Calculations on D022 vanadium trialuminide (D022 structure) with PBEsol + Boltzmann transport (remark: the same calculation in r2SCAN missed its lab check) yield an electron-phonon resistivity at 673 K along [100] of 86.9 μΩ cm, an electrical resistivity due to phonon scattering at 673 K, current along c of 46.9 μΩ cm and a directionally averaged electron-phonon resistivity at 673 K of 67.6 μΩ cm.
Calculations on V3B4 (Immm) with r2SCAN + Boltzmann transport (remark: this method missed its lab check) yield an electron-phonon resistivity at 673 K along [100] of 25.4 μΩ cm, a ρph along the b axis at 673 K of 33.6 μΩ cm, an electrical resistivity due to phonon scattering at 673 K, current along c of 31.4 μΩ cm and a directionally averaged electron-phonon resistivity at 673 K of 29.7 μΩ cm.
Calculations on RhB (P63/mmc) with r2SCAN+SOC + Boltzmann transport (remark: the same calculation in r2SCAN missed its lab check) yield an electron-phonon resistivity at 673 K along [100] of 22.7 μΩ cm, an electrical resistivity due to phonon scattering at 673 K, current along c of 14.7 μΩ cm and a directionally averaged electron-phonon resistivity at 673 K of 19.2 μΩ cm.
Calculations on V2GaC MAX phase with r2SCAN + Boltzmann transport (remark: this method missed its lab check) yield an electron-phonon resistivity at 673 K along [100] of 45.0 μΩ cm, an electrical resistivity due to phonon scattering at 673 K, current along c of 109 μΩ cm and a directionally averaged electron-phonon resistivity at 673 K of 55.9 μΩ cm.
With PBEsol + Boltzmann transport, we obtain for D022 TaPd3 (I4/mmm) (remark: the same calculation in r2SCAN missed its lab check) an electron-phonon resistivity at 673 K along [100] of 21.0 μΩ cm, an electrical resistivity due to phonon scattering at 673 K, current along c of 28.3 μΩ cm and a directionally averaged electron-phonon resistivity at 673 K of 23.0 μΩ cm.
Calculations on SnP (I4mm) with r2SCAN + Boltzmann transport (remark: this method missed its lab check) yield an electron-phonon resistivity at 673 K along [100] of 14.6 μΩ cm, an electrical resistivity due to phonon scattering at 673 K, current along c of 112 μΩ cm and a directionally averaged electron-phonon resistivity at 673 K of 20.5 μΩ cm.
Calculations on D022 HfGa3 (I4/mmm) with RPBE + Boltzmann transport (remark: the same calculation in r2SCAN missed its lab check) yield an electron-phonon resistivity at 673 K along [100] of 29.0 μΩ cm, an electrical resistivity due to phonon scattering at 673 K, current along c of 32.7 μΩ cm and a directionally averaged electron-phonon resistivity at 673 K of 30.1 μΩ cm.
Calculations on V3B2 (P4/mbm) with RPBE + Boltzmann transport (remark: the same calculation in r2SCAN missed its lab check) yield an electron-phonon resistivity at 673 K along [100] of 36.3 μΩ cm, an electrical resistivity due to phonon scattering at 673 K, current along c of 21.4 μΩ cm and a directionally averaged electron-phonon resistivity at 673 K of 29.4 μΩ cm.
Calculations on hexagonal Ni3Sn with r2SCAN + Boltzmann transport (remark: this method missed its lab check) yield an electron-phonon resistivity at 673 K along [100] of 39.9 μΩ cm, an electrical resistivity due to phonon scattering at 673 K, current along c of 16.0 μΩ cm and a directionally averaged electron-phonon resistivity at 673 K of 26.6 μΩ cm.
Calculations on LuPd2Si2 (I4/mmm) with RPBE + Boltzmann transport (remark: the same calculation in r2SCAN missed its lab check) yield an electron-phonon resistivity at 673 K along [100] of 57.2 μΩ cm, an electrical resistivity due to phonon scattering at 673 K, current along c of 25.0 μΩ cm and a directionally averaged electron-phonon resistivity at 673 K of 40.0 μΩ cm.
With r2SCAN + Boltzmann transport, we obtain for Mo2CoB2 (Immm) (remark: this method missed its lab check) an electron-phonon resistivity at 673 K along [100] of 54.3 μΩ cm, a ρph along the b axis at 673 K of 40.2 μΩ cm, an electrical resistivity due to phonon scattering at 673 K, current along c of 71.2 μΩ cm and a directionally averaged electron-phonon resistivity at 673 K of 52.3 μΩ cm.
With PBEsol + Boltzmann transport, we obtain for AlB2-type magnesium diboride (P6/mmm) (remark: the same calculation in r2SCAN missed its lab check; the phonons aren't converged) an electron-phonon resistivity at 673 K along [100] of 22.0 μΩ cm, an electrical resistivity due to phonon scattering at 673 K, current along c of 19.9 μΩ cm and a directionally averaged electron-phonon resistivity at 673 K of 21.2 μΩ cm.
With RPBE + Boltzmann transport, we obtain for YAu2Si2 (I4/mmm) (remark: the same calculation in r2SCAN missed its lab check) an electron-phonon resistivity at 673 K along [100] of 46.0 μΩ cm, an electrical resistivity due to phonon scattering at 673 K, current along c of 42.2 μΩ cm and a directionally averaged electron-phonon resistivity at 673 K of 44.7 μΩ cm.
With r2SCAN + Boltzmann transport, we obtain for LuOs2Si2 (I4/mmm) (remark: this method missed its lab check) an electron-phonon resistivity at 673 K along [100] of 52.8 μΩ cm, an electrical resistivity due to phonon scattering at 673 K, current along c of 42.8 μΩ cm and a directionally averaged electron-phonon resistivity at 673 K of 49.0 μΩ cm.
Calculations on NbPd2 (Immm) with r2SCAN+SOC + Boltzmann transport (remark: the same calculation in r2SCAN missed its lab check) yield an electron-phonon resistivity at 673 K along [100] of 24.1 μΩ cm, a ρph along the b axis at 673 K of 25.5 μΩ cm, an electrical resistivity due to phonon scattering at 673 K, current along c of 50.5 μΩ cm and a directionally averaged electron-phonon resistivity at 673 K of 29.8 μΩ cm.
With PBEsol + Boltzmann transport, we obtain for ZrNi2Si2 (I4/mmm) (remark: the same calculation in r2SCAN missed its lab check) an electron-phonon resistivity at 673 K along [100] of 37.4 μΩ cm, an electrical resistivity due to phonon scattering at 673 K, current along c of 21.0 μΩ cm and a directionally averaged electron-phonon resistivity at 673 K of 29.7 μΩ cm.